Simulation summary

* monoclinic ZnIn2GeN4 (#6), keeping the In2ZnSnN4 lattice: MACE-MPA-0 (machine-learned potential) wavenumber of the lowest-lying optical phonon at the Brillouin zone centre (negative if imaginary) 90.49 cm^-1
* tetragonal ordered In0.8Ga0.2P0.8As0.2 (#119), at 1 GPa: GFN1-xTB (tight binding) wavenumber of the lowest-lying optical phonon at the Brillouin zone centre (negative if imaginary) 24.90 cm^-1
* monoclinic Ga2S2Se (#9), -2% equibiaxial strain in (001): Hartree-Fock wavenumber of the lowest-lying optical phonon at the Brillouin zone centre (negative if imaginary) 73.72 cm^-1
* infinite-layer CuSrO2: SOGGA density of states within about 0.2 eV of the Fermi energy 0.177 states/eV per atom, Fermi-surface average of vF 6.776 10⁵ m/s